{"formula": "In3PAs2", "sg": "#164", "xc": "DFT (PBEsol)", "ΔHf [eV atom⁻¹]": -0.05}
{"formula": "AlCo2Zr", "sg": "#221", "xc": "HSE12s", "average DOS within approximately ±0.4 eV of the Fermi level [states/eV per atom]": 0.338, "electron spin polarization in an energy window around EF [%]": 7.35, "maximum spin magnetic moment on a single atom [Bohr magnetons]": 1.866}
{"formula": "gahnite (Al2ZnO4)", "case": "cobalt atom occupying a zinc lattice site, 1 out of 4", "xc": "DFT (PBEsol)", "ΔE_sub [eV]": 2.12}
{"formula": "TiSc2As3", "sg": "#139", "case": "(110) face, 10.6 Å thin film", "xc": "LDA (VWN)", "remark": "doubtful: it includes the strain energy of another functional's geometry", "E_surf [J/m2]": 0.83}
{"formula": "In7P4As3", "sg": "R3m", "case": "Ru substituting for In (site 1 of 7), 1 in 21", "xc": "hybrid DFT (HSE06)", "calculated energy gap between occupied and unoccupied states [eV]": 0.000}
{"formula": "Ga2Pt2YSr", "sg": "#12", "xc": "OFR2", "average DOS within approximately ±0.4 eV of the Fermi level [states/eV per atom]": 0.582}
{"formula": "SiTe2", "sg": "P21/c", "case": "sheet, 1 layer", "xc": "HSE06+D3", "calculated band gap Eg [eV]": 2.21}
{"formula": "InAlBSb3", "sg": "Imm2", "case": "(010) surface, 8.3 Å film", "xc": "hybrid DFT (HSE06)", "remark": "doubtful", "calculated band gap Eg [eV]": 0.38}
{"formula": "IrBaSbO6", "sg": "#149", "case": "(11-20) face, 8.0 Å thin film", "xc": "DFT (r2SCAN)", "mean NN distance [Å]": 1.972, "slab thickness d between the centres of the outermost atoms [Å]": 7.724, "shortest nearest-neighbor distance [Å]": 1.744}
{"formula": "PtBa6S5", "sg": "#12", "case": "neutral barium self-interstitial, 36-atom simulation cell", "xc": "DFT (r2SCAN)", "maximum displacement of a host atom from its unrelaxed position [Å]": 0.487}
{"formula": "AlB2-type ScB2", "case": "tin atom occupying a scandium lattice site, 1 out of 8", "xc": "DFT (PBEsol)", "average DOS within approximately ±0.4 eV of the Fermi level [states/eV per atom]": 0.298}
{"formula": "Al4Ir5Hf", "sg": "#123", "case": "(110) face, 8.4 Å thin film", "xc": "hybrid DFT (HSE06)", "average DOS within approximately ±0.2 eV of the Fermi level [states/eV per atom]": 0.438}
{"formula": "InGa5PSb5", "sg": "P3m1", "case": "neutral In-on-Ga antisite (site 3 of 5), 36-atom cell, from the pure elements", "xc": "DFT (PBEsol)", "defect formation energy [eV]": 0.33}
{"formula": "Cu2AgAu", "sg": "#47", "xc": "r²SCAN+SOC", "calculated band gap Eg [eV]": 0.00}
{"formula": "CdPb3SeTe3", "sg": "#8", "case": "(010) face, 4.4 Å thin film", "xc": "DFT (PBEsol)", "E_surf [J/m2]": 0.23}
{"formula": "Pb7STe6", "sg": "#2", "case": "neutral vacant lead site (site 2 of 4), 28-atom supercell, referenced to the pure elements", "xc": "r²SCAN+rVV10", "defect formation energy [eV]": 2.33}
{"formula": "In3BiS6", "sg": "#11", "case": "(010) face, 3.9 Å thin film", "xc": "DFT (PBEsol)", "E_surf [J/m2]": 0.30}
{"formula": "CoGe2", "sg": "C2/m", "case": "(100) surface, 10.8 Å film", "xc": "SOGGA", "average DOS within approximately ±0.2 eV of the Fermi level [states/eV per atom]": 0.525}
{"formula": "SnGaNiSiO6", "sg": "#146", "xc": "DFT-LDA", "calculated band gap Eg [eV]": 0.00}
{"formula": "Au2Sr2Ba5", "sg": "#164", "xc": "DFT (r2SCAN)", "mean atomic volume [A^3/atom]": 53.0}
{"formula": "NiIrSi", "sg": "#129", "xc": "PBEsol+DMFT", "largest persistent d-electron local moment in the paramagnet [Bohr magnetons]": 0.091, "instantaneous d-shell moment (maximum over sites) [Bohr magnetons]": 0.986}
{"formula": "Ni5Fe4Mn", "sg": "#83", "case": "(110) face, 11.7 Å thin film", "xc": "DFT (PBEsol)", "average DOS within approximately ±0.2 eV of the Fermi level [states/eV per atom]": 0.951, "electron spin polarization in an energy window around EF [%]": -23.76, "maximum spin magnetic moment on a single atom [Bohr magnetons]": 3.094}
{"formula": "Al3GaIn2Sb6", "sg": "#25", "case": "neutral antimony-on-aluminum antisite (site 1 of 2), 48-atom supercell, referenced to the pure elements", "xc": "r²SCAN+D4", "defect formation energy [eV]": 1.90}
{"formula": "FeCa3O", "sg": "#221", "xc": "DFT (r2SCAN)", "mean atomic volume [A^3/atom]": 22.3}